First-principles data

Q: What does DFT-r2SCAN give for a (10-10)-oriented surface of hexagonal ZnRb2SiH6 (P63mc) (remark: perhaps lowered by a distortion)?
A: The surface energy per unit area is 0.12 J m-2.